DFT results

Within r²SCAN+U, PbMnFe4O8 (space group P31m) is found to have a mass density of 5.62 g/cm3 and a formation energy with respect to competing phases of 83 meV atom⁻¹.
Within DFT-r2SCAN, CaCoSi3 (space group I4mm) is found to have a mass density of 3.88 g/cm3, a formation energy with respect to competing phases of 66 meV atom⁻¹, a cohesive energy (E_coh) of 4.58 eV/atom and a DOS at EF of 0.39 per eV per atom.
Within DFT-r2SCAN, Sb2O2S (space group I4/mmm) is found to have a mass density of 6.36 g/cm3, a formation energy with respect to competing phases of 167 meV atom⁻¹ and a cohesive energy (E_coh) of 3.62 eV/atom.
La2Y4Os9Al3 (space group R-3m) was studied in DFT-r2SCAN, where its mass density equals 12.09 g/cm3, its cohesive energy (E_coh) equals 6.33 eV/atom and its DOS at EF equals 0.79 per eV per atom.